AuAg₄ (No. 166); EAM (force field); volume 17.0 Å3/atom
ordered W₀.₂₅Mo₀.₇₅S₀.₇₅Te₁.₂₅ (No. 6); vdW-DF; volume 25.8 Å3/atom
PtNiGeSi (No. 31); DFT (PBEsol); volume 14.1 Å3/atom
Na₅LiS₆ (No. 38); DFT (PBEsol); volume 21.0 Å3/atom
SnCoH₃ (No. 63); DFT (PBE); volume 11.1 Å3/atom
ZrSnO₄ (No. 5); DFT (PBEsol); volume 25.2 Å3/atom
Pb₃Hf₂TiO₉ (No. 123); r2SCAN meta-GGA; volume 13.4 Å3/atom
Nb2WMo2 (R-3m), -1% biaxial strain in the (0001) plane; DFT (PBEsol); volume 16.0 Å3/atom
ordered In₀.₅Ga₀.₂₅Al₀.₂₅N (No. 156), ordered P3m1 structure with 30% unlike-atom pairs; PET-OMAD-S (machine-learned potential); volume 13.2 Å3/atom
ZrReS2Te2 (P-6m2), at 2 GPa; rev-vdW-DF2; volume 21.7 Å3/atom
MnFePtNi (Pmmm); DFT (PBEsol); volume 12.3 Å3/atom
GeSi₂O₆ (No. 5), +1% [001] uniaxial strain; rigid-ion Morse (force field); volume 13.9 Å3/atom
SnSiO4 (Cmmm); RPBE; volume 10.6 Å3/atom
Li₆In₅Al (No. 156), under 10 GPa; DFT (PBE); volume 16.4 Å3/atom
InC (No. 186); DFT-LDA; volume 16.3 Å3/atom
ordered In₀.₈Ga₀.₂P₀.₄As₀.₆ (No. 44), +1% equibiaxial strain in (100); DFT (PBEsol); volume 26.8 Å3/atom